Computed values

We ran r2SCAN on r2SCAN+rVV10 geometries on a Ta atom (bonded to 5 O, and to O of the surface) of intact adsorbed Ta(OMe)5 on SiO2(101) (α-cristobalite, single SiOH: 4.9 nm⁻²) (coverage 0.61 × 10¹⁴ cm⁻²) and found that its initial-state Bader charge of Ta (no core hole) is 2.91 e, its Ta Bader charge (core-hole state, incl. hole charge) is 2.77 e and its extra electrons in the adsorbate's Bader volumes with the core hole relative to the ground state (overestimate of charge transfer) is 0.10.
When the strontium–strontium complex (Sr_Hf–Sr_Hf) in ferroelectric orthorhombic hafnium oxide (charge 0, spin 1, about C1 symmetry, nucleus: Sr with 8 O at 2.31 to 3.09 Å, part of the defect, 3.35 Å from the atom with the most spin) is calculated with hybrid DFT (HSE06) (remark: the electron may be partly the host's own; the isotropic part lacks core polarization), the isotropic hyperfine interaction constant A_iso for ⁸⁷Sr is 0.04 MHz and the axial hyperfine constant b(⁸⁷Sr) (with A∥ = a + 2b) is -0.03 MHz.